Within ωB97M-V//r²SCAN+rVV10, SiH4 adsorbed on fluorinated rutile TiO2(110), with 5.2 terminal F and 5.2 bridging F per nm² (coverage 0.87 per nm², intact) (remark: not checked against measurements; depends on the slab's thickness; the surface is metastable, as it has a lower form; at best metastable, as a reacted form is lower in r2SCAN+rVV10) is found to have an adsorption energy (negative if bound) of -0.20 eV. H2O2 on amorphous SiO2 with 4.1 OH/nm² (associative (non-dissociative) adsorption at 0.69 nm⁻²) was studied in r²SCAN+rVV10 (remark: this method missed its lab check; one small patch, and a learned potential made the glass; the surface is metastable, as it has a lower form), where its adsorption energy (negative if bound) equals -0.81 eV. AlCl2F on the Al-terminated (110) surface of Al3Ti was studied in optB88-vdW//rev-vdW-DF2 (remark: the same calculation in rev-vdW-DF2 missed its lab check), where its adsorption energy (negative if bound) equals -2.13 eV and its formation energy (against Al(s), HCl(g), HF(g) and H2(g)) equals -5.68 eV. Within r²SCAN+rVV10, SiCl4 adsorbed on H-terminated Si(110), with one H on each top Si atom (associative (non-dissociative) adsorption at 0.80 nm⁻²) (remark: not checked against measurements) is found to have an adsorption energy (negative if bound) of -0.30 eV. Within HSE06-D3//r²SCAN+rVV10, adsorbed OH on an isolated S-deficient MoS2 monolayer, one out of every 16 upper-face S atoms being absent (associative (non-dissociative) adsorption at 0.72 nm⁻²) (remark: not checked against measurements) is found to have an adsorption energy (negative if bound) of -3.84 eV. Within HSE06-D3//r²SCAN+rVV10, HfCl4 on monoclinic HfO2(001) after fluorination to 7.6 bridging F per square nanometre (associative (non-dissociative) adsorption at 0.95 nm⁻²) (remark: not checked against measurements; one of several forms of this termination; the surface is metastable, as it has a lower form) is found to have an adsorption energy (negative if bound) of -2.67 eV. H2S on Ge(100)-(2×1) where every dimer carries one OH on one atom and one H on the other, the OH always on the same side of the row (associative (non-dissociative) adsorption at 0.78 nm⁻²) was studied in rev-vdW-DF2//r²SCAN+rVV10 (remark: not checked against measurements), where its adsorption energy (negative if bound) equals -0.44 eV. HBr adsorbed on hydroxylated hexagonal La2O3(0001), with 10.0 OH per nm² (coverage 0.83 per nm², intact) was studied in rev-vdW-DF2//r²SCAN+rVV10 (remark: not checked against measurements; one of several forms of this termination; the surface is metastable, as it has a lower form; at best metastable, as a reacted form is lower in r2SCAN+rVV10), where its adsorption energy (negative if bound) equals -0.27 eV. Within ωB97M-V//r²SCAN+rVV10, the HCl/α-Al2O3(1-102) adsorption system, bare surface (associative (non-dissociative) adsorption at 0.82 nm⁻²) (remark: not checked against measurements; at best metastable, as a reacted form is lower in r2SCAN+rVV10) is found to have an adsorption energy (negative if bound) of -0.56 eV. CH2F2 adsorbed on a bare TiSi2 (C54) (001) slab (associative (non-dissociative) adsorption at 0.64 nm⁻²) was studied in r²SCAN+rVV10 (remark: not checked against measurements; the thin slab distorts; the surface is metastable, as it has a lower form), where its adsorption energy (negative if bound) equals -0.62 eV. HN(CH3)2 on Si-terminated tetragonal MoSi2(112) was studied in optB88-vdW//rev-vdW-DF2 (remark: the same calculation in rev-vdW-DF2 missed its lab check), where its adsorption energy (negative if bound) equals -1.43 eV and its formation energy (against CH4(g), NH3(g) and H2(g)) equals 0.45 eV. Within optB88-vdW//rev-vdW-DF2, CH3CHCH2/Rh(111) (remark: the same calculation in rev-vdW-DF2 missed its lab check) is found to have an adsorption energy (negative if bound) of -1.26 eV and a formation energy (against CH4(g) and H2(g)) of 1.54 eV. adsorbed H2O on Mo(110) with preadsorbed Br at 6.2 atoms/nm² (1.12 nm² surface supercell) was studied in optB88-vdW//rev-vdW-DF2 (remark: the same calculation in rev-vdW-DF2 missed its lab check on clean surfaces), where its adsorption energy (negative if bound) equals -0.71 eV and its change in adsorption energy from the clean surface (positive if weaker) equals -0.02 eV. Within HSE06-D3//r²SCAN+rVV10, TiCl4 on AlN(0001) covered by F at three-quarters of a monolayer, counted per top Al atom (associative (non-dissociative) adsorption at 1.00 nm⁻²) (remark: not checked against measurements; the slab has an unscreened polarization field; a bond of the surface opens) is found to have an adsorption energy (negative if bound) of -2.93 eV. CH2CHCCH/Ru(10-11) was studied in optB88-vdW//rev-vdW-DF2 (remark: the same calculation in rev-vdW-DF2 missed its lab check), where its adsorption energy (negative if bound) equals -3.97 eV and its formation energy (against CH4(g) and H2(g)) equals 2.83 eV. Within vdW-DF2, Ti(OiPr)4 adsorbed on bare W(110) (coverage 0.67 per nm², intact) (remark: the same calculation in r2SCAN+rVV10 missed its lab check) is found to have an adsorption energy (negative if bound) of -2.22 eV.